Ti4Sn2C (I4/mmm) / DFT (r2SCAN) / formation enthalpy -0.6 eV per atom
In5GaBr6 (C2/m) / r2SCAN+rVV10 / formation enthalpy -0.6 eV per atom
LaMgPH2 (P4mm) / DFT (r2SCAN) / formation enthalpy -0.8 eV per atom
C4H7BF2N2O2 (P2_1/c) / r2SCAN+rVV10 / formation enthalpy -0.7 eV per atom
Ba2MgMo4O10(SeO3)4 (P1) / r2SCAN+U / formation enthalpy -1.8 eV per atom
Pd5InAl2 (I4/mmm) / DFT (r2SCAN) / formation enthalpy -0.8 eV per atom
Mg3Cu2Ga3 (Cmcm) / DFT (r2SCAN) / formation enthalpy -0.2 eV per atom
Y2ZrGaN (P4/mmm) / DFT (r2SCAN) / formation enthalpy -1.0 eV per atom
Ca2Pd3GaGe4 (P-4m2) / DFT (r2SCAN) / formation enthalpy -0.6 eV per atom
Mg2PtAu (P4/mmm) / DFT (r2SCAN) / formation enthalpy -0.7 eV per atom
NiCo(PO4)2 (P2_1/m) / r2SCAN+U / formation enthalpy -1.8 eV per atom
Zr6SnSb2 (P-62m) / DFT (r2SCAN) / formation enthalpy -0.7 eV per atom
CsMn5S8 (P1) / DFT (r2SCAN) / formation enthalpy -1.0 eV per atom
KLiCeBr5 (C2/c) / r2SCAN+U / formation enthalpy -2.0 eV per atom
LiNi4Cd (F-43m) / DFT (r2SCAN) / formation enthalpy 0.0 eV per atom
CaSnF6 (P312) / DFT (r2SCAN) / formation enthalpy -3.3 eV per atom